{"compound": "Fe4NiAl5", "space_group": "P4/mmm", "system": "(110) surface, 8.1 Å film", "method": "DFT-HSE06", "calculated bandgap energy [eV]": 0.00}